| Formula | Symmetry | Case | Functional | Conduction band minimum below the vacuum level [eV] |
|---|---|---|---|---|
| (010)-oriented ordered Sn0.5Ge0.5O2 surface | P2_1/c, monoclinic | 4.7 Å film | PBE0@PBE | 5.71 |